Computed values

Compound, Space group, Case, Method, Remark, Result
InB2As3, P63mc, -, DFT (PBEsol), -, density of states within about 0.4 eV of the Fermi level 0.293 states/eV per atom
Li2SiSeO6, R3, -, PET-OMat-S (machine-learned potential), -, shear modulus (Hill average) 48.03 GPa; Young's modulus (Hill average) 123.2 GPa; elastic constant C11 321.3 GPa; elastic constant C12 102.3 GPa; elastic constant C13 9.45 GPa; elastic constant C33 112.2 GPa
CrPt4CoP, P4/mmm, -, vdW-DF2, -, density of states within about 0.2 eV of the Fermi level 1.125 states/eV per atom; spin polarisation near the Fermi level 34.14 %; largest spin moment on one atom 2.514 μB
BaPtSi3, I4mm, -4.5% biaxial strain in the (001) plane, revTPSS, -, volume 18.2 Å³ per atom
SnGe3Se3Te, Pm, +3.38% shear strain between [010] and [100], r²SCAN+rVV10, -, theoretical smallest direct gap 0.788 eV
In5N2PAs2, R3m, -, PET-MAD-S 1.6 (machine-learned potential), -, lowest optical phonon at the zone centre (negative if imaginary) 32.43 cm⁻¹
Cu2SO3, P21/c, "+1.6% biaxial strain in the (010) plane, other dimensions held", HSE06 hybrid DFT, -, onset of strong absorption (10 per μm) 3.707 eV; reflectance at 589 nm 13.32 %; refractive index at 589 nm 2.150; extinction coefficient at 589 nm 0.000; refractive index at 193 nm 1.960; extinction coefficient at 193 nm 0.899
Mn2Au5, C2/m, without spin polarization, DFT-LDA, -, theoretical band gap 0.00 eV
SrSnO3, R-3, -, DFT (PBEsol), -, elastic constant C33 154.9 GPa; elastic constant C44 46.80 GPa; Poisson's ratio (Hill average) 0.325; longitudinal speed of sound in a polycrystal 5.614 km/s; transverse speed of sound in a polycrystal 2.861 km/s; elastic Debye temperature 389.6 K
SbNS2Cl6, Immm, at 8 GPa, HSE06+D3, -, theoretical band gap 2.09 eV
Ca2Ir3Sn, R-3m, -, WC, -, theoretical band gap 0.00 eV
ordered In0.5Ga0.5P0.25Sb0.75, P3m1, -, DFT-LDA, -, theoretical band gap 0.00 eV
Ca4Hf3TiO11, Pm, -, DFT (PBEsol), -, density of states within about 0.4 eV of the Fermi level 0.229 states/eV per atom
Na2ZnBr4, Cmmm, -, HSE06 hybrid DFT, doubtful, hole mass (harmonic mean over directions) 1.189 m_e
Hf5Co, Cmmm, -, PBEsol+DMFT, -, largest lasting moment of a d shell in the paramagnet 0.230 μB; largest instantaneous moment of a d shell 1.482 μB; mass enhancement of the quasiparticles 1.057
BiNbO4, I41/amd, -, DFT (PBEsol), -, elastic constant C13 86.38 GPa; elastic constant C33 239.6 GPa; elastic constant C44 25.79 GPa; Poisson's ratio (Hill average) 0.373; longitudinal speed of sound in a polycrystal 5.069 km/s; transverse speed of sound in a polycrystal 2.281 km/s